First-principles data

low-cristobalite SiO2(101) (single-silanol coverage: 4.9 nm⁻²), band of the bend of OH bonded to Si (mixed with the Si-O stretch of OH bonded to Si; motion of the slab's own bonds; the higher in wavenumber of 2 such; 3 modes per cell) at the reacting site before the step O-SiMe3* + Si2Cl6 → O-Si(SiCl3)Cl2* + SiMe3Cl (earlier: SiMe3(NMe2) binds at O-H and loses NMe2 as HNMe2; SiCl3 = trichlorosilyl), lateral cell size 1.6 nm² / rev-vdW-DF2 (remark: such values missed their lab check in r2SCAN+rVV10) / mean harmonic wavenumber weighted by IR intensity 973 cm⁻¹